At the HSE06 hybrid DFT level, Hg6(PF6)Te4F3 (P1) shows a computed band gap of 3.38 eV.
According to r2SCAN meta-GGA, Sr7Ti9P4O16 (P4/mmm) has a formation energy of -2.87 eV per atom.